{"compound": "decomposition of surface-bound SiHCH3 to surface-bound CH3 and SiH on silicon-terminated CoSi2(111)", "method": "rev-vdW-DF2", "transition-state C–Si bond length for the bond being broken [angstrom]": 2.30, "magnitude of the TS imaginary frequency with the slab atoms held fixed [cm-1]": 249, "net adsorbate charge at the transition state from Bader analysis [e]": -0.14, "zero-point energy correction to the forward activation energy [eV]": -0.05}
{"compound": "decomposition of surface-bound SiCl2CH3 to surface-bound CH3 and SiCl2 on silicon-terminated NiSi2(111)", "method": "rev-vdW-DF2", "transition-state C–Si bond length for the bond being broken [angstrom]": 2.20, "magnitude of the TS imaginary frequency with the slab atoms held fixed [cm-1]": 300, "net adsorbate charge at the transition state from Bader analysis [e]": -0.25, "zero-point energy correction to the forward activation energy [eV]": -0.05}
{"compound": "the reaction SiH3CH3* → CH3* + SiH3* on Si-terminated C49-TiSi2(021) (axes a < c < b)", "method": "rev-vdW-DF2", "transition-state C–Si bond length for the bond being broken [angstrom]": 2.29, "magnitude of the TS imaginary frequency with the slab atoms held fixed [cm-1]": 401, "net adsorbate charge at the transition state from Bader analysis [e]": -0.36, "zero-point energy correction to the forward activation energy [eV]": -0.06}
{"compound": "decomposition of surface-bound SiHCH3 to surface-bound CH3 and SiH on silicon-terminated Mo3Si(110)", "method": "rev-vdW-DF2", "transition-state C–Si bond length for the bond being broken [angstrom]": 2.23, "magnitude of the TS imaginary frequency with the slab atoms held fixed [cm-1]": 209, "net adsorbate charge at the transition state from Bader analysis [e]": -0.42, "zero-point energy correction to the forward activation energy [eV]": -0.05}
{"compound": "the reaction Si(CH3)2* → SiCH3* + CH3* on Co(0001)", "method": "rev-vdW-DF2", "transition-state C–Si bond length for the bond being broken [angstrom]": 2.36, "magnitude of the TS imaginary frequency with the slab atoms held fixed [cm-1]": 157, "net adsorbate charge at the transition state from Bader analysis [e]": 0.28, "zero-point energy correction to the forward activation energy [eV]": -0.03}
{"compound": "dissociation step *SiCl2CH3 → *CH3 + *SiCl2 on the (111) facet of Ir", "method": "rev-vdW-DF2", "transition-state C–Si bond length for the bond being broken [angstrom]": 2.08, "magnitude of the TS imaginary frequency with the slab atoms held fixed [cm-1]": 106, "net adsorbate charge at the transition state from Bader analysis [e]": 0.51, "zero-point energy correction to the forward activation energy [eV]": -0.03}
{"compound": "the reaction SiCl2CH3* → CH3* + SiCl2* on Mo(110)", "method": "rev-vdW-DF2", "remark": "the barrier may be far too high, as the path may not begin at the reactant's lowest pose; further bonds break past the saddle", "transition-state C–Si bond length for the bond being broken [angstrom]": 2.47, "magnitude of the TS imaginary frequency with the slab atoms held fixed [cm-1]": 185, "net adsorbate charge at the transition state from Bader analysis [e]": -0.71, "zero-point energy correction to the forward activation energy [eV]": -0.08}
{"compound": "decomposition of adsorbed SiH2CH3 to adsorbed CH3 and adsorbed SiH2 on Co/Si-terminated CoSi(100)", "method": "rev-vdW-DF2", "transition-state C–Si bond length for the bond being broken [angstrom]": 2.31, "magnitude of the TS imaginary frequency with the slab atoms held fixed [cm-1]": 221, "net adsorbate charge at the transition state from Bader analysis [e]": -0.13, "zero-point energy correction to the forward activation energy [eV]": -0.07}